{"compound": "In diffusion along the (10-11)[1-210] symmetric tilt grain boundary in hcp Ru", "method": "PBEsol", "remark": "the same calculation in r2SCAN missed its lab check", "activation energy for diffusion along [1-210] (including any defect formation energy) [eV]": 3.75, "activation energy for diffusion along [10-1-2] (including any defect formation energy) [eV]": 4.54, "activation energy difference relative to bulk diffusion, along the easiest direction [eV]": -1.29, "activation energy in the easiest direction minus the bulk value, plus the segregation energy [eV]": -1.65}
{"compound": "F migration along the Σ9 (221)[1-10] symmetric tilt GB of bcc W", "method": "PBEsol", "remark": "the same calculation in r2SCAN missed its lab check; may depend on the cell's width", "activation energy for diffusion along [1-10] (including any defect formation energy) [eV]": 1.66, "activation energy for diffusion along [11-4] (including any defect formation energy) [eV]": 1.93}
{"compound": "Mg diffusion along the Ir(111)/Ti-terminated TiN(111) coincidence interface", "system": "16:13 supercell match, relative rotation 13.9°, with the strain (0.8% and 0.8%) applied to TiN", "method": "r2SCAN", "remark": "this method missed its lab check; an idealized interface; metastable, as the host can rebuild around the defect", "activation energy for diffusion along [-101] (including any defect formation energy) [eV]": 3.81, "activation energy for diffusion along [1-21] (including any defect formation energy) [eV]": 3.81, "activation energy difference relative to bulk diffusion, along the easiest direction [eV]": -0.45, "activation energy in the easiest direction minus the bulk value, plus the segregation energy [eV]": -0.59}
{"compound": "Ta diffusion along the coincidence-site-lattice interface between Mo(110) and β-Si3N4(0001)", "system": "15:2 supercell match, relative rotation 19.5°, with the strain (3.6% and 1.5%) applied to Si3N4", "method": "r2SCAN", "remark": "this method missed its lab check; an idealized interface", "activation energy for diffusion along [-111] (including any defect formation energy) [eV]": 4.10, "activation energy for diffusion along [1-12] (including any defect formation energy) [eV]": 4.10, "activation energy difference relative to bulk diffusion, along the easiest direction [eV]": -0.39, "activation energy in the easiest direction minus the bulk value, plus the segregation energy [eV]": -0.81}
{"compound": "yttrium interfacial diffusion at the coincidence-lattice interface of Rh(111) against O-terminated SiO2 α-quartz (0001)", "system": "13:4 supercell match, relative rotation 13.9°, with the strain (-1.5% and -1.5%) applied to SiO2", "method": "r2SCAN", "remark": "this method missed its lab check; an idealized interface", "activation energy for diffusion along [-101] (including any defect formation energy) [eV]": 3.22, "activation energy for diffusion along [1-21] (including any defect formation energy) [eV]": 3.22}
{"compound": "B migration along the Σ9 (221)[1-10] symmetric tilt GB of bcc Mo", "method": "RPBE", "remark": "the same calculation in r2SCAN missed its lab check", "activation energy for diffusion along [1-10] (including any defect formation energy) [eV]": 1.38, "activation energy for diffusion along [11-4] (including any defect formation energy) [eV]": 2.02, "activation energy difference relative to bulk diffusion, along the easiest direction [eV]": 0.18, "activation energy in the easiest direction minus the bulk value, plus the segregation energy [eV]": -2.42}
{"compound": "lattice diffusion of Ni in Rh", "method": "PBEsol", "remark": "the same calculation in r2SCAN missed its lab check", "Q_d, including any defect formation [eV]": 3.77}
{"compound": "molybdenum interfacial diffusion at the coincidence-lattice interface of Ru(0001) against Ti-terminated TiN(111)", "system": "16:13 supercell match, relative rotation 13.9°, with the strain (0.3% and 0.3%) applied to TiN", "method": "RPBE", "remark": "the same calculation in r2SCAN missed its lab check; an idealized interface", "activation energy for diffusion along [2-1-10] (including any defect formation energy) [eV]": 3.96, "activation energy for diffusion along [01-10] (including any defect formation energy) [eV]": 3.96, "activation energy difference relative to bulk diffusion, along the easiest direction [eV]": -0.93, "activation energy in the easiest direction minus the bulk value, plus the segregation energy [eV]": -1.03}